[HSE06 + transition-state theory with a kT/h prefactor] SiO2 on Si0.5Ge0.5(001) strained to Si, Si dangling bond (backed by two Si and one Ge, a centre of the Pb family) near the interface, 0.9 Å into the Si0.5Ge0.5 from interface 1, total charge 0, reaction: Si• + HCl → Si-Cl + H (remark: one path at one site in one model; a route with other bond changes is lower; the released atom ends up bonded, not free; not checked against measurements): log10 of the ZPE-corrected forward rate constant in s⁻¹ at 125 °C = 5.8, log10 of the ZPE-corrected forward rate constant in s⁻¹ at 400 °C = 9.0
[RPBE + transition-state theory with a kT/h prefactor] oxygen vacancy near the SiO2/Si(001) interface, 5.9 Å into the amorphous SiO2 from interface 1, total charge 0, reaction: Si-Si + HCl → Si-Cl + H-Si (remark: one path at one site in one model; may include a change elsewhere in the stack; not checked against measurements): log10 of the ZPE-corrected forward rate constant in s⁻¹ at 125 °C = -12.3, log10 of the ZPE-corrected forward rate constant in s⁻¹ at 400 °C = -1.8, log10(k_rev/s⁻¹) with zero-point energy correction at 125 °C = -3.4, log10(k_rev/s⁻¹) with zero-point energy correction at 400 °C = 3.5
[HSE06 + transition-state theory with a kT/h prefactor] an O vacancy near the interface of SiO2 on the polar faces of 4H-SiC, 5.6 Å into the amorphous SiO2 from interface 2, the C face, (000-1), of 4H-SiC against SiO2, total charge 0, reaction: Si-Si + a free H atom → Si• + H-Si, or a bridge of H (remark: one path at one site in one model; not checked against measurements): log10 of the ZPE-corrected forward rate constant in s⁻¹ at 125 °C = 10.6, log10 of the ZPE-corrected forward rate constant in s⁻¹ at 400 °C = 11.8, log10(k_rev/s⁻¹) with zero-point energy correction at 125 °C = 0.0, log10(k_rev/s⁻¹) with zero-point energy correction at 400 °C = 5.5
[HSE06 + transition-state theory with a kT/h prefactor] threefold-coordinated Ge with two O and one Ge neighbours and an unpaired dangling bond, near the GeO2/Ge(001) interface (model 2), 1.1 Å into the amorphous GeO2 from interface 1, total charge 0, reaction: Ge-H → bare Ge + H on a nearby anion (remark: one path at one site in one model; an end point may not be fully relaxed; not checked against measurements): log10 of the ZPE-corrected forward rate constant in s⁻¹ at 125 °C = -0.2, log10 of the ZPE-corrected forward rate constant in s⁻¹ at 400 °C = 5.4
[r²SCAN + transition-state theory with a kT/h prefactor] regular Si-Si bond site in the near-interface region of SiO2 on (001)-oriented Si0.75Ge0.25 pseudomorphically strained to Si, 1.5 Å into the Si0.75Ge0.25 from interface 1, total charge 0, reaction: Si-Si + H2O → Si-OH + H-Si (remark: one path at one site in one model; a route with other bond changes is lower; HSE06 and r2SCAN have different tops; not checked against measurements): log10 of the ZPE-corrected forward rate constant in s⁻¹ at 125 °C = -26.5, log10 of the ZPE-corrected forward rate constant in s⁻¹ at 400 °C = -10.2, log10(k_rev/s⁻¹) with zero-point energy correction at 125 °C = -28.1, log10(k_rev/s⁻¹) with zero-point energy correction at 400 °C = -11.1